Computed values

Formula	Space group	Functional	Formation energy [eV/atom]	measured
Na6CdO4	P6_3mc, no. 186	r2SCAN	-1.33	-
Ca2PtH4	I4/mmm, no. 139	r2SCAN	-0.71	-
Rb2SeI2Cl4	I4/m, no. 87	r²SCAN+rVV10	-1.18	-
KH2ClF6	C2/m, no. 12	HSE06	-1.48	-
PdGaGe	F-43m, no. 216	r²SCAN+rVV10	-0.32	-
L12 lanthanum tristannide	Pm-3m, no. 221	r2SCAN	-0.55	formation enthalpy = -253 kJ/mol (AuCu3 type, 298 K, calorimetry)
Zr3ReOs2Sn3	P-62m	r2SCAN	-0.37	-
MgZr2S4	P2/m, no. 10	PBEsol	-1.59	-
MoTc3	Pm-3m, no. 221	r2SCAN	0.12	-
La7Sn2Sb5	I4/mmm, no. 139	r²SCAN+rVV10	-1.27	-
BaAu5	P6/mmm, no. 191	r2SCAN	-0.49	-
ThPt	Cmcm, no. 63	PBEsol	-1.15	-
MoZn9	P-3m1, no. 164	r2SCAN	0.00	-
ordered Hf0.5Ti0.5Os	Fm-3m, no. 225	r2SCAN	-0.74	-
LiBaAs	P63/mmc	r²SCAN+rVV10	-1.19	-
Ba2PdTiO5	P4/mmm	r²SCAN+rVV10	-2.78	-
RbNaSeO3	P6_3mc, no. 186	r²SCAN+rVV10	-1.60	-
Hf6NiSi2	P-62m	r2SCAN	-0.57	-
Y2ScS2	I4/mmm, no. 139	r2SCAN	-1.78	-
NaLiZnTe2	P3m1	r²SCAN+rVV10	-0.90	-
BaCN2 (barium cyanamide)	Pnma, no. 62	r²SCAN+rVV10	-0.97	BaCN2 (phase not stated): formation enthalpy = -63.6 kcal/mol (298 K)
Ba2CaTi3O9	Pmm2	LDA	-3.49	-
NaCa2N	R-3m	r2SCAN	-0.66	-
Ac2CCl2	R-3m, no. 166	r²SCAN+D4	-1.55	-